* CdY₂PbO₆ (R3): HSE06 E_form -2.30 eV atom⁻¹